Calculated properties

r2SCAN ΔSCF on r2SCAN+rVV10 geometries gives a C atom (bonded to H and 2 C, and to Ir of the surface; one of 2 alike) of intact adsorbed Pt(MeCp)Me3 on uncovered (111) face of iridium (coverage 0.98 per nm²) (remark: not checked against measurements) a core-level C 1s binding-energy shift (relative to C bonded to H, 2 C and Pt in gaseous Pt(MeCp)Me3, 1.41, 1.43 and 2.33 Å from its heavy neighbours, after adding the adsorbate-free surface's work function) of -0.81 eV, an initial-state part of the C 1s shift (relative to C bonded to H, 2 C and Pt in gaseous Pt(MeCp)Me3, 1.41, 1.43 and 2.33 Å from its heavy neighbours, after adding the adsorbate-free surface's work function) of 1.56 eV and a final-state (screening) part of the C 1s shift (relative to C bonded to H, 2 C and Pt in gaseous Pt(MeCp)Me3, 1.41, 1.43 and 2.33 Å from its heavy neighbours, after adding the adsorbate-free surface's work function) of -2.37 eV. HSE06 ΔSCF on r2SCAN+rVV10 geometries predicts that a C atom (in a molecule with no bond to the surface; bonded to H and 2 C) of intact adsorbed hexafluoroacetylacetone (enol) on hydroxylated α-cristobalite SiO2(101) (single silanols, 4.9 OH/nm²) (coverage 0.61 per nm²) (remark: not checked against measurements) has a core-level C 1s binding-energy shift (relative to C bonded to H and 2 C in gaseous Hhfac) of -0.02 eV. r2SCAN ΔSCF on r2SCAN+rVV10 geometries gives a C atom (in a molecule with no bond to the surface; bonded to 2 H, O and C) of intact adsorbed EtOH on hydroxyl-terminated α-Al2O3(0001) at a bridging OH coverage of 15.3 nm⁻² (coverage 0.73 per nm²) (remark: not checked against measurements) a core-level C 1s binding-energy shift (relative to C bonded to 2 H, O and C in gaseous EtOH) of -1.13 eV, an initial-state part of the C 1s shift (relative to C bonded to 2 H, O and C in gaseous EtOH) of -0.18 eV and a final-state (screening) part of the C 1s shift (relative to C bonded to 2 H, O and C in gaseous EtOH) of -0.95 eV. HSE06 ΔSCF on r2SCAN+rVV10 geometries predicts that a C atom (bonded to 3 H and N; C-N 1.46 Å) of intact adsorbed Hf(NMe2)4 on pristine (-111) facet of m-HfO2 (coverage 0.76 per nm²) (remark: not checked against measurements) has a core-level C 1s binding-energy shift (relative to C bonded to 3 H and N in gaseous Hf(NMe2)4) of -0.12 eV. r2SCAN ΔSCF predicts that the complex formed by O in an interstitial position and N in an interstitial position (O_i–N_i) in 4H-CSi (4H polytype, charge -1, on the C site with 4 Si at 1.88 to 1.90 Å, atom: C with 1 N at 1.42 Å, 1 O at 1.44 Å and 2 Si at 1.83 Å, 1.4 Å from the defect) (remark: such values missed their lab check) has a core-level C 1s binding-energy shift (relative to the same site in the perfect crystal) of 1.74 eV, a core-level C 1s binding-energy shift (relative to the mean over C's sites in the perfect crystal) of 1.72 eV, an initial-state part of the C 1s shift (relative to the same site in the perfect crystal) of 1.32 eV and a final-state (screening) part of the C 1s shift (relative to the same site in the perfect crystal) of 0.42 eV. r2SCAN ΔSCF on r2SCAN+rVV10 geometries gives a C atom (in C2H3O; bonded to O and C, and to Ru of the surface) of reacted MeCHO (split into C2H3O (on Ru) and H (on Ru)) on uncovered (0001) face of ruthenium (coverage 0.99 per nm²) (remark: not checked against measurements; other products may be lower) a core-level C 1s binding-energy shift (relative to C bonded to H, O and C in gaseous MeCHO, after adding the adsorbate-free surface's work function) of -3.82 eV, an initial-state part of the C 1s shift (relative to C bonded to H, O and C in gaseous MeCHO, after adding the adsorbate-free surface's work function) of 0.94 eV and a final-state (screening) part of the C 1s shift (relative to C bonded to H, O and C in gaseous MeCHO, after adding the adsorbate-free surface's work function) of -4.76 eV. HSE06 ΔSCF on r2SCAN+rVV10 geometries gives a C atom (in C9H10O2Ru; bonded to H, 2 C and Ru; one of 5 alike) of reacted RuCpEt(CO)2 (inserted into a surface Si-N bond) on a-Si3N4 with 4.3 NH2 sites and 4.3 NH sites per nm² of surface (coverage 0.86 per nm²) (remark: not checked against measurements; one small patch, and a learned potential made the glass; the surface is metastable, as it has a lower form; other products may be lower) a core-level C 1s binding-energy shift (relative to C bonded to H, 2 C and Ru in gaseous RuCpEt(CO)2) of -2.26 eV. RPBE ΔSCF on r2SCAN+rVV10 geometries predicts that a C atom (bonded to 3 H and C; 4.0 Å above the adsorbate-free surface's top heavy atom) of intact adsorbed Si(OEt)4 on clean (110)-oriented RuAl surface (coverage 1.00 per nm²) (remark: not checked against measurements; at best metastable, as a reacted form is lower; the hole is probably overscreened in this small cell; a charge-transfer final state, so the main line may lie higher) has a core-level C 1s binding-energy shift (relative to C bonded to 3 H and C in gaseous Si(OEt)4, after adding the adsorbate-free surface's work function) of -0.72 eV. PBEsol ΔSCF on r2SCAN+rVV10 geometries predicts that a C atom (in C2HF3O2; bonded to 3 F and C) of reacted CF3COOH (inserted into a surface Si-Si bond) on Si(100)-(2×1) with the dangling bond of every dimer atom saturated by one H (coverage 0.85 per nm²) (remark: not checked against measurements; other products may be lower; less sure, as electrons probably drifted into a level that the hole pulls down) has a core-level C 1s binding-energy shift (relative to C bonded to 3 F and C in gaseous CF3COOH) of -2.32 eV. r2SCAN ΔSCF on r2SCAN+rVV10 geometries gives a C atom (in a molecule with no bond to the surface; bonded to 3 H and C; one of 2 alike) of intact adsorbed Ru(EtCp)2 on amorphous InGaZnO4 bearing 6.9 OH groups per square nanometer (coverage 0.86 per nm²) (remark: not checked against measurements; one small patch, and a learned potential made the glass; the surface is metastable, as it has a lower form) a core-level C 1s binding-energy shift (relative to C bonded to 3 H and C in gaseous Ru(EtCp)2) of -0.72 eV, an initial-state part of the C 1s shift (relative to C bonded to 3 H and C in gaseous Ru(EtCp)2) of 0.37 eV and a final-state (screening) part of the C 1s shift (relative to C bonded to 3 H and C in gaseous Ru(EtCp)2) of -1.09 eV. PBEsol ΔSCF on r2SCAN+rVV10 geometries predicts that a C atom (bonded to 2 F and C, and to Si of the surface; one of 2 alike) of intact adsorbed hexafluorobutadiene on CoSi2(111) (bare, Si-Co-Si termination) (coverage 0.91 per nm²) (remark: not checked against measurements; at best metastable, as a reacted form is lower) has a core-level C 1s binding-energy shift (relative to C bonded to 2 F and C in gaseous C4F6, after adding the adsorbate-free surface's work function) of -2.76 eV. PBEsol ΔSCF on r2SCAN geometries predicts that a N substitutional (N_C) in cubic diamond (C) (charge -1, atom: C with 3 C at 1.45 to 1.46 Å, 2.2 Å from the defect) (remark: such values missed their lab check) has a core-level C 1s binding-energy shift (relative to the perfect crystal) of -4.69 eV. PBEsol ΔSCF on r2SCAN+rVV10 geometries predicts that a C atom (bonded to 2 C and O) of intact adsorbed hexafluoroacetylacetone (enol) on O(2×1)/Mo(110) with threefold-hollow adsorption at θ_O = 0.5 (coverage 0.89 per nm²) (remark: not checked against measurements; at best metastable, as a reacted form is lower) has a core-level C 1s binding-energy shift (relative to C bonded to O and 2 C in gaseous Hhfac, 1.23, 1.43 and 1.54 Å from its heavy neighbours, after adding the adsorbate-free surface's work function) of -3.26 eV. r2SCAN ΔSCF on r2SCAN+rVV10 geometries predicts that a C atom (in C4F3; bonded to F and 2 C) of reacted hexafluorobutadiene (split into C4F3 (on Si and Ti) and 3 × F (on Ti)) on bare TiSi2 (001) substrate (C54 phase) (coverage 0.64 per nm²) (remark: not checked against measurements; the thin slab distorts; the surface is metastable, as it has a lower form; other products may be lower) has a core-level C 1s binding-energy shift (relative to C bonded to 2 C and F in gaseous C4F6, after adding the adsorbate-free surface's work function) of -4.28 eV, an initial-state part of the C 1s shift (relative to C bonded to 2 C and F in gaseous C4F6, after adding the adsorbate-free surface's work function) of -0.72 eV and a final-state (screening) part of the C 1s shift (relative to C bonded to 2 C and F in gaseous C4F6, after adding the adsorbate-free surface's work function) of -3.56 eV. RPBE ΔSCF on r2SCAN+rVV10 geometries gives a C atom (bonded to 4 C) of intact adsorbed tBuCOOH on uncovered (111) face of copper (coverage 1.14 per nm²) (remark: not checked against measurements; the hole is probably overscreened in this small cell; a charge-transfer final state, so the main line may lie higher) a core-level C 1s binding-energy shift (relative to C bonded to 4 C in gaseous tBuCOOH, after adding the adsorbate-free surface's work function) of -0.58 eV. PBEsol ΔSCF on r2SCAN+rVV10 geometries gives a C atom (bonded to H and 2 C) of intact adsorbed acetylacetone (enol) on clean (110)-oriented InP surface (coverage 0.68 per nm²) (remark: not checked against measurements; less sure, as electrons probably drifted into a level that the hole pulls down) a core-level C 1s binding-energy shift (relative to C bonded to H and 2 C in gaseous Hacac) of -0.32 eV. HSE06 ΔSCF on r2SCAN+rVV10 geometries gives a C atom (bonded to 2 C and O, and to N of the surface) of intact adsorbed acetylacetone (enol) on clean (10-10)-oriented AlN surface (coverage 1.08 per nm²) (remark: not checked against measurements; at best metastable, as a reacted form is lower) a core-level C 1s binding-energy shift (relative to C bonded to O and 2 C in gaseous Hacac, 1.31, 1.38 and 1.49 Å from its heavy neighbours) of 0.04 eV. PBEsol ΔSCF on HSE06 geometries gives a C atom (bonded to 3 Si at 1.80 Å; 0.0 Å from the defect's centre; 0.8 Å into the 4H-SiC from the interface at the C face (000-1) of 4H-SiC) at a C dangling bond (backed by three Si) (charge -1; 0.8 Å into the 4H-SiC from the interface at the C face (000-1) of 4H-SiC) in a stack of SiO2/4H-SiC (polar faces, model 4) (remark: atoms' shifts narrowly missed their lab check; one small model of the interface) a core-level C 1s binding-energy shift (relative to the same atom without the defect) of -2.19 eV, an initial-state part of the C 1s shift (relative to the same atom without the defect) of -1.73 eV and a final-state (screening) part of the C 1s shift (relative to the same atom without the defect) of -0.46 eV. r2SCAN ΔSCF on r2SCAN+rVV10 geometries predicts that a C atom (bonded to 3 H and Si; one of 3 alike) of intact adsorbed SiMe3Cl on uncovered (0001) face of cobalt (coverage 1.19 per nm²) (remark: not checked against measurements; at best metastable, as a reacted form is lower; the hole is probably overscreened in this small cell) has a core-level C 1s binding-energy shift (relative to C bonded to 3 H and Si in gaseous SiMe3Cl, after adding the adsorbate-free surface's work function) of -0.85 eV and a final-state (screening) part of the C 1s shift (relative to C bonded to 3 H and Si in gaseous SiMe3Cl, after adding the adsorbate-free surface's work function) of -1.86 eV.